TiCu2Be3 in P6/mmm
functional: GGA-PBEsol
density: 5.26 g/cm³
states at Fermi level: 0.34 per eV per atom

Zr3CdN in Pm-3m
functional: r²SCAN
density: 7.30 g/cm³
energy above competing phases: 25 meV/atom
cohesive energy: 5.48 eV/atom
states at Fermi level: 0.52 per eV per atom

Tl2BiIBr4 in Pnma
functional: r2SCAN+rVV10
density: 6.72 g/cm³
energy above competing phases: 2 meV/atom
cohesive energy: 2.69 eV/atom

NaLiAu in Pnma
functional: r²SCAN
density: 6.13 g/cm³
energy above competing phases: 43 meV/atom
cohesive energy: 2.36 eV/atom
states at Fermi level: 0.27 per eV per atom

SrPtN in P4_2/mmc
functional: rev-vdW-DF2
density: 8.78 g/cm³
energy above competing phases: -18 meV/atom
states at Fermi level: 0.31 per eV per atom

Ba2CuN2 in I4/mmm
functional: r2SCAN+rVV10
density: 5.75 g/cm³
energy above competing phases: 72 meV/atom
cohesive energy: 4.16 eV/atom
states at Fermi level: 0.29 per eV per atom

Nb2O5 in C2
functional: r²SCAN
density: 4.58 g/cm³
energy above competing phases: 5 meV/atom
cohesive energy: 6.75 eV/atom
experiment: Nb2O5 (monoclinic): density 4.6 g/cm³; Nb2O5 (phase not stated): cohesive energy 6.85 eV per atom (atomization enthalpy at 298 K, from measured heats, thermochemical cycle)

NdTiO2N in P212121
functional: r²SCAN
density: 6.54 g/cm³

Sr6GaGe in Amm2
functional: r²SCAN
density: 3.30 g/cm³
energy above competing phases: 65 meV/atom
states at Fermi level: 0.66 per eV per atom

RbBr2F in Pmc2_1
functional: r²SCAN
density: 3.57 g/cm³
energy above competing phases: 19 meV/atom
cohesive energy: 2.52 eV/atom

Y2PBr2 in R-3m
functional: r2SCAN+rVV10
density: 4.55 g/cm³
energy above competing phases: -75 meV/atom
cohesive energy: 5.07 eV/atom
states at Fermi level: 0.25 per eV per atom

CaInF3 in R3m
functional: r²SCAN
density: 4.01 g/cm³
energy above competing phases: 104 meV/atom
cohesive energy: 4.62 eV/atom